compound	space group	system	method	remark	density of states within about 0.4 eV of the Fermi energy [states/eV per atom]
Hf2ZrPt3Al3	No. 38	-	DFT (r2SCAN)	doubtful: the cells may differ in a second way, such as a distortion that only some of them made, so their differences needn't come from the stated change	0.558
Ta2Ir6B	No. 225	Hf_Ta, 1/8 substitution	DFT (r2SCAN)	-	0.448
TiAgCuAl	No. 99	-	TASK	-	0.551
Sc4Ir7Ge6	No. 229	Ga_Ge, 1/12 substitution	r2SCAN+SOC	-	0.402